DFT results

1. a free-standing (101) film of 4 cation layers cut from anatase (I41/amd) TiO2, 2×1 cell, with 1 × (3 O replaced by 2 N) on each face per 39 Å² cell: r²SCAN+rVV10 (remark: not checked against measurements) surface energy σ (mean of both faces, relative to the crystal and free NH3 and H2O at 0 K) 2.97 J m-2, net energy cost per swap of 3 O in the bare film for 2 N, supplied by NH<sub>3</sub> with loss of H<sub>2</sub>O (negative if downhill) 5.145 eV, abs(E<sub>vac</sub>(top face) − E<sub>vac</sub>(bottom face)) 0.00 eV, ionisation energy minus that of the adsorbate-free film (taken from the bulk valence band edge, mean of both sides) -0.96 eV
2. free-standing (101) slab of tetragonal (P42/nmc) HfO<sub>2</sub> with 3 cation layers, indexing cell: 3.6 × 3.6 × 5.2 Å, adsorbates: none: HSE06 on r²SCAN+rVV10 geometries (remark: not checked against measurements; it may have no barrier to the lower form; only metastable) surface energy σ (mean of both faces) 1.19 J m-2, energy measured from that of the bulk P21/c monoclinic structure 708.2 meV per cation, abs(E<sub>vac</sub>(top face) − E<sub>vac</sub>(bottom face)) 0.00 eV
3. vacuum-separated Hf<sub>0.5</sub>Zr<sub>0.5</sub>O<sub>2</sub> (010) slab containing 6 cation planes and constructed from the antipolar orthorhombic structure (space group Pbca), indexed with a = 10.0 Å, b = 5.2 Å, c = 5.1 Å, Hf and Zr on alternating planes, each surface with 2 × (2 F in place of one O) per 51 Å²: one-shot HSE06 on r²SCAN+rVV10 orbitals and geometries (remark: not checked against measurements) surface energy σ (mean of both faces, relative to the crystal and free HF and H2O at 0 K) -0.10 J m-2, total energy referenced to the monoclinic (P21/c) bulk crystal and isolated HF and H<sub>2</sub>O at T = 0 K 28.0 meV per cation, relative energy of the parent bulk polymorph, referenced to bulk monoclinic P21/c 54.8 meV per cation
4. free-standing La<sub>2</sub>O<sub>3</sub> (0001) thin film of 4 cation layers (hexagonal, P-3m1), Miller-indexed on a 3.9 × 3.9 × 6.1 Å cell, 2×2 surface supercell, 2 × (O added as peroxide) on each face per 53 Å² cell: r²SCAN on r²SCAN+rVV10 geometries (remark: not checked against measurements) surface energy σ (mean of both faces, relative to the crystal and free O2 at 0 K) 0.80 J m-2, energy referenced to the hexagonal bulk (P-3m1) and free O<sub>2</sub> at 0 K 334.3 meV per cation, adsorption energy per O atom as peroxide, relative to the bare film and O<sub>2</sub> (negative if favorable) 0.018 eV, abs(E<sub>vac</sub>(top face) − E<sub>vac</sub>(bottom face)) 0.00 eV
5. nonpolar o-phase (Pbcn) ZrO<sub>2</sub> (100) film with 6 layers of metal ions and vacuum on both sides, (a, b, c) = (5.0, 5.6, 5.2) Å for indexing, 2:1 F-for-O exchange on both faces, 1 O replaced per face per 29 Å² cell: PBEsol on r²SCAN+rVV10 geometries (remark: not checked against measurements; the Pbcn crystal isn't quite a minimum) surface energy σ (mean of both faces, relative to the crystal and free HF and H2O at 0 K) 0.36 J m-2, total energy referenced to the monoclinic (P21/c) bulk crystal and isolated HF and H<sub>2</sub>O at T = 0 K 268.9 meV per cation, abs(E<sub>vac</sub>(top face) − E<sub>vac</sub>(bottom face)) 0.01 eV
6. free-standing α-PbO<sub>2</sub>-type (Pbcn) SnO<sub>2</sub>(100) slab with 3 cation layers, indexing cell: 4.7 × 5.7 × 5.2 Å, adsorbates: none: PBEsol on r²SCAN+rVV10 geometries (remark: not checked against measurements) surface energy σ (mean of both faces) 1.70 J m-2, formation energy from the bulk rutile polymorph (P42/mnm) 1100.7 meV per cation, ΔE<sub>bulk</sub> of the parent crystal vs. rutile (P42/mnm) 42.4 meV per cation, abs(E<sub>vac</sub>(top face) − E<sub>vac</sub>(bottom face)) 0.00 eV